Calculations on CH2ClF (#4) with rev-vdW-DF2 yield a density of 1.70 g/cm³ and an energy above competing phases of 226 meV/atom. Calculations on LiYAlVN4 (I-4) with r2SCAN yield a volume of 11.7 Å³/atom. With evGW0 from r2SCAN, we obtain for In2S3 (#167) a least direct gap by evGW0 of 1.85 eV. As measured, In2S3 (β, I41/amd) has a smallest direct gap of 2.03 eV (300 K, optical). With r2SCAN, we obtain for a (0 0 1)-oriented Be4Si3P2Se3 surface (#115) (remark: may be polar) a surface energy of 2.44 J/m2.